Task: estimate the DFT (r2SCAN) result for NbHf₂N₂ (space group R3m).
Answer: ρλ figure of merit for c-axis transport 23.57 10⁻¹⁶ Ω m²

Q: What does DFT-PBEsol give for PtCoSi₄ (space group P4/mmm) (at p = 9 GPa)?
A: The ρλ figure of merit for c-axis transport is 17.15 10⁻¹⁶ Ω m².

Task: estimate the DFT (r2SCAN) result for Pt₂Hf₂Sr (space group I4/mmm).
Answer: ρλ figure of merit for c-axis transport 23.24 10⁻¹⁶ Ω m²

Task: estimate the DFT (r2SCAN) result for NiMo₃Ta₂ (space group R3̄m).
Answer: ρλ figure of merit for c-axis transport 10.75 10⁻¹⁶ Ω m²

Task: estimate the DFT (r2SCAN) result for LaTiPt2Al (space group I-4m2).
Answer: ρλ figure of merit for c-axis transport 49.49 10⁻¹⁶ Ω m²

Q: What does DFT-PBEsol give for TiSc₂N₂ (space group R3̄m) (with the lattice vectors of Sc₂ZrN₂)?
A: The ρλ figure of merit for c-axis transport is 90.48 10⁻¹⁶ Ω m².

Task: estimate the DFT-PBEsol result for Pt₂TiYCa (space group I4̄m2) (with the lattice vectors of CaScTiPt₂).
Answer: ρλ figure of merit for c-axis transport 18.27 10⁻¹⁶ Ω m²

Q: What does DFT (r2SCAN) give for ZnAu₂LaGe (space group I4̄m2)?
A: The ρλ figure of merit for c-axis transport is 24.77 10⁻¹⁶ Ω m².